Simulation summary

crystal; space group; case; functional; elastic Debye temperature [K]
Sr2RhZn; P21/m; -; SevenNet-l3i5 (machine-learned potential); 175.4
GaInAl2N4; C2/m; -; DFT-r2SCAN; 764.9
BaSrCaLaTe4; P2/m; -; DFT-PBEsol; 207.5
Zr3CuP; Cmcm; -; DFT-PBEsol; 292.6
Y2NiZn; P4/mmm; -; HISS; 283.9
Li2CsAsI6; R-3; -; DFT-r2SCAN; 114.5
YTaN2O; P4mm; at 10 GPa; HSE12s+SOC; 431.5
Cs2H2Te; C2/c; -; DFT-r2SCAN; 86.07